## ScTiSi (P4/nmm, tetragonal)
vdW-DF3-opt2 results
atomic volume: 17.8 Å3/atom